transition-state theory on r2SCAN+rVV10 predicts that HfCl4 adsorbed on a full inhibitor layer of pivalic acid (bound by tBuCOOH + OH* → C5H9O2* + H2O; 2.8 per nm²), less one molecule per cell, on amorphous SiO₂ with 4.1×10¹⁴ OH/cm² (1.45 nm² supercell) (remark: not checked against measurements; one patch of a glass that a learned potential made; the slab has a lower form; with estimated vibrations) has an Arrhenius activation energy of molecular desorption at 250 °C of 1.19 eV, a log10(A_des / s⁻¹) for molecular desorption at 250 °C of 17.5, a log10 of the rate coefficient for molecular desorption in s⁻¹ at 150 °C of 3.2, a log10 of the rate coefficient for molecular desorption in s⁻¹ at 250 °C of 6.0 and a log10 of the rate coefficient for molecular desorption in s⁻¹ at 350 °C of 7.8.